a (010)-oriented PdNiSi2 surface [Pmc2_1] (slab thickness = 17.5 Å) was studied in PBE, where its density of states N(E) averaged over approximately EF ± 0.2 eV equals 0.412 states/eV per atom.